DFT results

Ba(SeH)F (Amm2) by r²SCAN + spin-orbit coupling -> spin splitting of the valence band 0.00 meV, α (VB spin splitting) 0.05 eV Å, conduction band spin-splitting energy 0.00 meV, k-linear conduction-band spin-splitting coefficient 0.17 eV Å